DFT results

LAK on r²SCAN geometries predicts that an In atom (neighbours O at 2.02, 2.10, 2.11 and 2.12 Å; nearest metal Ga at 3.15 Å; 2.68 Å from the defect) at interstitial H (charge 0; as H on metal; nearest metals Zn at 1.7 Å, In at 2.1 Å, In at 2.7 Å, In at 3.1 Å and Ga at 3.3 Å) in amorphous InGaZnO4 (remark: a learned potential made the glass; the structure isn't a minimum in HSE06; this form is never the stable one in HSE06) has a net s spin on the atom (in its PAW sphere) of -0.004 electrons, a net p spin on the atom (in its PAW sphere) of -0.004 electrons and a net d spin on the atom (in its PAW sphere) of -0.001 electrons.